Calculated properties

- tetragonal (P42/nmc) Hf0.5Zr0.5O2 with Sn on 37.5% of the cation sites, stress-free, one quasi-random Sn12Hf10Zr10O64 cell: r2SCAN (remark: the same calculation in r2SCAN+rVV10 missed its lab check; the tetragonal cell is distorted, and is tetragonal only on average; the cell is held, and may deform if free; linear only in small fields) εr^S (static, mean) 46.3, lowest principal low-frequency permittivity at constant strain, electronic plus ionic 15.8, intermediate principal static dielectric constant (strain-clamped) 45.1, largest principal static εr at constant strain 78.0
- amorphous HfO2, one H2 molecule, at one cell's lowest site, centred 1.44 Å from the nearest atom of the undisturbed glass, closest contact H to O 1.88 Å: PBE0-D3(BJ) on r2SCAN+rVV10 geometries (remark: not checked against measurements; a learned potential made the glass; bonds of the glass change; for the intact gas, which may also react with the glass) dissolution energy (referenced to the free gas, negative if favorable) 0.36 eV
- nitrogen incorporated in place of oxygen in the amorphous Ga₂O₃ network, O site with O–Ga bonds of 1.81, 1.87 and 1.92 Å before defect formation, εF at the CBM, μ = ½E(N₂) and ½E(O₂): DD-PBE0 (remark: a learned potential made the glass; not checked against measurements, and a related check on crystals missed; a single hole may be bound too weakly; one site in one model) defect formation energy, q = 0 4.91 eV
- reaction Al(CH3CH(CH2)CH3)3Cl* + NiCl* → Al(CH3CH(CH2)CH3)2Cl* + Ni(CH3CH(CH2)CH3)Cl* on Al/Ni-terminated NiAl(110): r2SCAN+rVV10//rev-vdW-DF2 (remark: this method puts whole depositions too far uphill) reaction energy for separately adsorbed reactants and products -1.21 eV
- clean anatase TiO₂(101), C atom (in C2H6N; bonded to 3 H and N; one of 2 alike) of the adsorbed product of the step SiMe3(NMe2) → SiMe3* + NMe2*, surface concentration Γ = 0.86 nm⁻²: r2SCAN+rVV10 (remark: the product may have lower forms) shortest C-H bond distance 1.09 angstrom, max. C-H bond distance 1.10 angstrom, r(C-N) 1.45 angstrom, height above the topmost non-hydrogen atom of the adsorbate-free surface 2.0 angstrom
- wurtzite AlN with Ca on 16.7% of the cation sites and Si on 16.7% of the cation sites, (0001) film at -2% biaxial strain, one quasi-random Al32Ca8Si8N48 cell, single domain: r2SCAN (remark: the same calculation in r2SCAN+rVV10 missed its lab check; functionals disagree widely) d33,f (clamped film, out-of-plane) 0.93 pm/V
- zincblende AlN with 33.3% Ga cation substitution, fully relaxed, single Al₃₂Ga₁₆N₄₈ SQS: PBEsol (remark: not checked against measurements) ΔE relative to wurtzite 27.6 meV per formula unit
- reduced-density amorphous InGaZnO₄ (ρ = 5.53 g cm⁻³), Zn atom (with a share of the trapped electrons; neighbours O at 1.88, 2.14 and 2.14 Å; nearest metal In at 2.60 Å; 3.89 Å from the defect) at an O vacancy holding one H (charge -1; as H on metal; the missing O was bonded to 1 In and 2 Ga; nearest metals Ga at 1.6 Å, In at 2.3 Å, Ga at 2.6 Å, Zn at 3.5 Å and Ga at 3.5 Å): HSE06 ΔSCF on r2SCAN geometries (remark: not checked against measurements; a learned potential made the glass; metals trap two of the electrons, and in HSE06 such forms are almost never as stable as charge +1; includes a lasting rearrangement of the glass; without the cell's charged background, about 0.2 eV higher per unit of positive charge) Zn 2p core-level binding energy shift relative to the Zn average in the defect-free film -0.01 eV
- InP (F-43m) with Mg replacing 3.7% of the In atoms (7.3×10²⁰ cm⁻³), periodically repeated neutral impurities, r2SCAN+rVV10 lattice of the pure host: r2SCAN (remark: the same calculation in HSE06 missed its lab check) effect of spin-orbit interaction on the optical effective mass m*_opt (pure host, rigid bands, equal hole count) 7 %
- gaseous ICl3, name: iodine trichloride: binary-encounter-Bethe (BEB) theory on Hartree-Fock orbitals with an ωB97M-V threshold (remark: not checked against measurements) total electron impact ionisation cross-section at 100 eV 13.1 Å², total electron impact ionisation cross-section at 200 eV 9.98 Å², total electron impact ionisation cross-section at 500 eV 5.67 Å², total electron impact ionisation cross-section at 1000 eV 3.38 Å²
- reaction Al(Me-amd)(CH3)2* → Al(Me-amd)(CH3)* + CH3* on Ru(0001), Me-amd: N,N'-dimethylacetamidinate: r2SCAN+rVV10//rev-vdW-DF2 (remark: the same calculation in rev-vdW-DF2 missed its lab check; a bond is so stretched that an adsorbate may be little more than its pieces) Ea from the adsorbed reactant 0.15 eV
- corundum (Al₂O₃), fluorine–vacancy defect pair (F(O)–v(O)), charge 0, spin 1/2, about C1 symmetry, nucleus: Al with 5 O at 1.88 to 2.01 Å, 2.71 Å from the atom with the most spin: HSE06 (remark: the isotropic part lacks core polarization) ²⁷Al isotropic hyperfine coupling constant 476 MHz, ²⁷Al anisotropic hyperfine constant b (A∥ = a + 2b) 18.2 MHz
- Pt(111) slab, initially bare, with H surface coverage of 7.5 atoms per square nanometre, reaction 1/2 H2(g) → H(surface), 0.80 nm² surface cell: RPBE//r2SCAN+rVV10 (remark: r2SCAN+rVV10 missed its lab check; r2SCAN+rVV10's magnetism here may be an artefact) mean reaction energy between zero coverage and this coverage -0.31 eV, average reaction energy from 5.0 per nm² to this coverage -0.26 eV
- MgO (Fm-3m), Se on O's site, neutral, 1e20 defects/cm³: r2SCAN + T-matrix and Boltzmann transport (remark: this method missed its lab check) average inverse relaxation time for phonon-defect scattering at 2 THz 0.74 ns⁻¹, average inverse relaxation time for phonon-defect scattering at 3 THz 4.3 ns⁻¹, average inverse relaxation time for phonon-defect scattering at 4 THz 21 ns⁻¹, average inverse relaxation time for phonon-defect scattering at 6 THz 170 ns⁻¹, average inverse relaxation time for phonon-defect scattering at 8 THz 190 ns⁻¹, average inverse relaxation time for phonon-defect scattering at 12 THz 240 ns⁻¹
- bare CoSi2(111), ending in a Si-Co-Si trilayer, surface Si atom (bonded to 3 Co and 3 Si, and to O of the adsorbate; 0.1 Å below the adsorbate-free surface's top heavy atom) beside reacted AlMe2(OiPr) (split into C4H10AlO (on Co and Si) and CH3 (on Si)), coverage 0.91 per nm²: r2SCAN on r2SCAN+rVV10 geometries (remark: other products may be lower) Bader charge on Si in the ground state 1.03 e, final-state Bader charge of Si, including the core-hole charge 0.17 e
- Co(iPr-dad) adsorbed on Co/Si-terminated CoSi(100), iPr-dad: 1,4-diisopropyl-1,4-diazabutadiene: rev-vdW-DF2 total net Bader charge summed over the adsorbate atoms -1.05 e, work function shift on adsorption at 1 adsorbate per 1.56 nm² -0.77 eV, highest harmonic vibrational frequency of the adsorbate 3038 cm^-1